DFT results

Formula & Space group & System & Method & Result \\
\hline
CaPdZn₂Ge(100) & Imm2, no. 44 & 8.3 Å film & DFT (r2SCAN) & average nearest-neighbour interatomic distance 2.573 Å; z_max − z_min of the slab's atomic positions 7.036 Å; smallest interatomic separation 2.362 Å \\
InAlGaN3 & Pmn21 & - & DFT-PBEsol & CBM effective mass 0.16 mₑ \\
Ni₃Te₂Se₄(110) & C2/m, no. 12 & 7.2 Å film & DFT-PBEsol & work function φ 5.17 eV \\
Sc₂HfZrRh₁₂ & I4/mmm, no. 139 & - & DFT (r2SCAN) & cell volume per atom 15.0 A^3/atom \\